[DFT (r2SCAN)] Co25Ni4 [I-43m]: Bader volume averaged over Co sites = 10.8 Å³, Bader volume averaged over Ni sites = 11.3 Å³
[DFT (r2SCAN)] Y8Pt [P-62m]: average partial charge on yttrium by Bader partitioning = 0.33 e, average partial charge on platinum by Bader partitioning = -2.61 e
[r2SCAN+rVV10] K3Ag2Cl7 [I4/mmm]: interband part of Im ε(ω) at a photon energy of 3 eV = 0.40, interband part of Im ε(ω) at a photon energy of 5 eV = 0.01
[hybrid DFT (HSE06)] KFeNbSe3 [P21/m]: computed minimum direct energy gap = 0.74 eV
[r2SCAN+U+rVV10 shifted to the HSE06 gap] K2VCl4 [I4/mmm]: direct-transition absorption onset at α = 1 × 10⁴ cm⁻¹ = 5.45 eV, computed absorption onset energy minus bandgap = 1.45 eV, direct-transition absorption onset at α = 10 × 10⁴ cm⁻¹ = 5.54 eV, α_dir(589 nm) = 0.00 per μm, ideal solar conversion efficiency of a 0.5 micron thick PV cell without phonon-assisted absorption = 0.0 %
[DFT (r2SCAN)] ZnScInF6 [P312]: Bader volume averaged over Zn sites = 8.8 Å³, Bader volume averaged over Sc sites = 8.2 Å³, Bader volume averaged over In sites = 30.9 Å³, Bader volume averaged over F sites = 16.5 Å³
[DFT (r2SCAN)] YbCd3O4 [Cmmm]: computed Eg = 0.0 eV
[DFT (r2SCAN)] Hf3Zn3C [Fd-3m]: Re εr at 633 nm wavelength = -0.35, ε″(633 nm) = 20
[DFT (r2SCAN)] Au5Al4 [Immm]: unscreened free-carrier plasma energy ħω_p = 5.67 eV, smallest principal value of unscreened ħω_p = 4.45 eV, lowest-energy plasmon = 16.06 eV, −Re(ε)/Im(ε) at a wavelength of 633 nm = 0.50, total solar absorptance of an opaque surface = 29 %, daylight transmission at 10 nm thickness = 16 %
[DFT (r2SCAN)] ErCd2 [P6/mmm]: number of 5d electrons per erbium atom in filled states = 2.6, EF-referenced center of mass of the occupied Er 5d partial DOS = -1.80 eV, number of 4d electrons per cadmium atom in filled states = 9.9, EF-referenced center of mass of the occupied Cd 4d partial DOS = -9.09 eV
[hybrid DFT (HSE06)] Fr2AgScF6 [Fm-3m]: computed minimum direct energy gap = 5.79 eV, computed SOC-corrected band gap = 5.47 eV, computed minimum direct band gap with spin-orbit coupling = 5.69 eV
[DFT (r2SCAN)] YIr2Al9 [I41/amd]: electric field gradient Vzz at Y = -2.50 ×10²¹ V/m², Y quadrupolar asymmetry parameter ηQ = 0.00
[DFT (r2SCAN)] Pd4Cu2Au3 [C2/m]: plasma frequency ωp = 5.57 eV, r.m.s. Fermi speed = 6.76 ×10⁵ m/s, ρ0 × λ = 11.5 ×10⁻¹⁶ Ω m², minimum plasma frequency = 4.84 eV, maximum plasma frequency = 6.06 eV, ρλ product along the best axis = 9.26 ×10⁻¹⁶ Ω m²
[DFT (r2SCAN)] HfNbSb [Pnma]: Re εr at 633 nm wavelength = 4.0, ε″(633 nm) = 22
[DFT (r2SCAN)] Ag4Zn2Sn [I4/mmm]: average partial charge on silver by Bader partitioning = -0.19 e, average partial charge on zinc by Bader partitioning = 0.21 e, average partial charge on tin by Bader partitioning = 0.35 e
[DFT (r2SCAN)] MgTi5Zn6 [Immm]: electric field gradient Vzz at Mg = 0.94 ×10²¹ V/m², Mg quadrupolar asymmetry parameter ηQ = 0.44, abs(CQ) for Mg = 4.54 MHz, max. NQR freq. (Mg) = 1.31 MHz
[hybrid DFT (HSE06)] TaOBrCl2 [C2/m]: computed Eg = 3.8 eV
[DFT (r2SCAN)] wurtzite beryllium monosulfide: valence-band separation Ev1 − Ev2 = 0.00 eV
[DFT (r2SCAN)] NbFeRhGa [F-43m]: heat of formation = -0.4 eV/atom
[r2SCAN shifted to the HSE06 gap] LiLaPaN3 [Cmcm]: long-wavelength limit of the optical refractive index n∞ = 2.69, electronic contribution to the dielectric constant = 7.22, refractive index at 589 nm = 2.88, long-wavelength refractive-index anisotropy = 0.264, birefringence (λ = 589 nm) = 0.341, direct-transition absorption onset at α = 1 × 10⁴ cm⁻¹ = 2.62 eV
[DFT (r2SCAN)] Mg4IrZn2 [R-3m]: average partial charge on magnesium by Bader partitioning = 1.52 e, average partial charge on iridium by Bader partitioning = -2.87 e, average partial charge on zinc by Bader partitioning = -1.60 e
[r2SCAN+rVV10 shifted to the HSE06 gap] RbPrTe4 [P4/nbm] (remark: 4f levels left out): computed absorption onset energy minus bandgap = 1.07 eV, direct-transition absorption onset at α = 10 × 10⁴ cm⁻¹ = 2.09 eV, α_dir(589 nm) = 13 per μm, ideal solar conversion efficiency of a 0.5 micron thick PV cell without phonon-assisted absorption = 8.2 %
[DFT (r2SCAN)] Sc7GeS5 [Cmcm]: Bader volume averaged over Sc sites = 12.0 Å³, Bader volume averaged over Ge sites = 33.6 Å³, Bader volume averaged over S sites = 24.7 Å³
[DFT (r2SCAN)] Na2Sr2USe6 [C2/m]: r2SCAN-calculated gap in the absence of spin-orbit effects = 0.84 eV
[DFT (r2SCAN)] Sr4Ta2O9 [Pbcn]: E_above_hull = 83 meV per atom, cohesive energy Ec = 6.44 eV/atom, crystal density = 6.19 g/cc, formation energy with SOC = -3.191 eV/atom
[DFT (r2SCAN)] LiPt(SO4)2 [C2/m]: Pt spin moment magnitude (with SOC) = 0.53 μ_B
[r2SCAN shifted to the HSE06 gap] Ba2SrUO6 [P21/c]: long-wavelength limit of the optical refractive index n∞ = 1.93, electronic contribution to the dielectric constant = 3.71, refractive index at 589 nm = 1.96, long-wavelength refractive-index anisotropy = 0.017, birefringence (λ = 589 nm) = 0.018, constringence = 36
[DFT (r2SCAN)] ScPd3Au2 [Cmmm]: PDOS(EF) of scandium 3d orbitals per eV per atom of Sc = 0.33, PDOS(EF) of palladium 4d orbitals per eV per atom of Pd = 0.18, PDOS(EF) of gold 5d orbitals per eV per atom of Au = 0.091
[hybrid DFT (HSE06)] VRhAs [Pnma]: computed minimum direct energy gap = 0.32 eV
[DFT (r2SCAN)] YAu6In [C2/m]: interband part of Im ε(ω) at a photon energy of 0.5 eV = 71, interband part of Im ε(ω) at a photon energy of 0.75 eV = 58, interband part of Im ε(ω) at a photon energy of 1 eV = 53, interband part of Im ε(ω) at a photon energy of 1.25 eV = 45, interband part of Im ε(ω) at a photon energy of 1.5 eV = 36, interband part of Im ε(ω) at a photon energy of 2 eV = 16
[DFT (r2SCAN)] Sr2Rh2Al [Immm] (remark: metallic, and in good metals electrons carry most of the heat): bulk-to-shear modulus ratio = 2.17, speed of sound (longitudinal) = 4.04 km/s, shear wave velocity = 2.15 km/s, Debye-averaged speed of sound = 2.41 km/s, Debye temperature θD = 252 K, minimum phonon thermal conductivity = 0.57 W m⁻¹ K⁻¹
[r2SCAN+rVV10 shifted to the HSE06 gap] Cs2NaRhBr6 [P-3m1]: refractive index for 589 nm light polarised normal to the c axis = 2.01, index of refraction along c at a wavelength of 589 nm = 1.96